NbW2CN2 (P-6m2), (11-20) surface, 7.2 Å film; DFT (PBE); work function Φ 4.58 eV